Simulation summary

Compound & System & Functional & Mean Hf bond length in the bulk-like region of a domain [Å] & ⟨d(Hf)⟩ at the DW [Å] & d$_{mean}$(Hf) at the domain-wall-motion transition state [Å] \\
\hline
180° domain wall on the (100) plane of Pca2_1 HfO$_2$ & with the tetragonal pattern reversed and the polar layers in register, at +2% biaxial strain across the polar axis & r2SCAN+rVV10 & 2.163 & 2.168 & 2.162 \\